DFT results

[PBEsol] wurtz-stannite Cu2MgS4Si, +1.5% biaxial strain in the (100) plane, other dimensions held: electron band mass = 0.22 m0
[HSE06] sodium copper vanadium sulfide (NaCu2VS4) [P-42m, No. 111], +2.4% uniaxial strain along [110], other dimensions held: electron band mass = 2.73 m0
[GLLB-SC] SO2 [Aea2], at 1 GPa: electron band mass = 2.54 m0
[r2SCAN] Al2SSe2 [I41md, No. 109]: electron band mass = 0.41 m0
[r2SCAN+D3(BJ)] C6H8N2O2S [P21/c, No. 14] (remark: doubtful): electron band mass = 1.89 m0
[r2SCAN+D3(BJ)] C2H6Zn [P21/c], at 0.5 GPa: electron band mass = 0.90 m0
[LAK] lutetium scandium oxide (LuScO3) [R3m, No. 160]: electron band mass = 0.91 m0
[LAK] Ge6Se8Sn [R-3, No. 148], +2.4% shear strain between [1-100] and [0001]: electron band mass = 0.63 m0
[N12] Ge4SSe2SnTe2 [C2/m, No. 12] (remark: doubtful: the gap is so narrow that the bands may be inverted): electron band mass = 0.14 m0
[HLE17] C14H6Mn2O6 [P-1, No. 2], at 6 GPa (remark: doubtful): electron band mass = 6.22 m0
[PBEsol] barium indium gallium oxide (BaInGaO4) [Imma, No. 74]: electron band mass = 0.28 m0
[PBEsol] Ag3SSe3Ta [R3m, No. 160], -1% biaxial strain in the (11-20) plane: electron band mass = 0.46 m0